Calculations on the first intermediate in the aqueous cleavage of the Si-As bond of SiH2(OH)-AsH2 (a cluster model of arsenic-doped silicon) by NH2O⁻ (3 further explicit waters, etchant at 1 mol/L, associative path; at this point: adduct) with ωB97M-V/SMD//B3LYP-D4 yield a Si–As(leaving group) Wiberg bond index of 0.88, an IAO partial charge of the central Si of 1.00 e and a partial charge on the leaving arsenic from intrinsic atomic orbital analysis of -0.19 e.